{"formula": "LaRhGe3", "sg": "I4mm", "xc": "r²SCAN", "electronic density of states near the Fermi level (within about 0.4 eV) [states/eV per atom]": 0.317}
{"formula": "TiTaSi4", "sg": "P21/m", "xc": "LDA", "electronic density of states near the Fermi level (within about 0.4 eV) [states/eV per atom]": 0.416}
{"formula": "Ba₂TiNbO₆", "sg": "Cmmm", "case": "fluorine-for-oxygen substitution (next to 2 Ti), 1 in 18", "xc": "r²SCAN+D3(BJ)", "electronic density of states near the Fermi level (within about 0.4 eV) [states/eV per atom]": 0.259}
{"formula": "CoPtPd₄Ni₂", "sg": "R3m", "xc": "LDA", "electronic density of states near the Fermi level (within about 0.4 eV) [states/eV per atom]": 1.419, "degree of spin polarisation around EF [%]": -42.76, "largest single-site spin moment (m_max) [μB]": 1.885}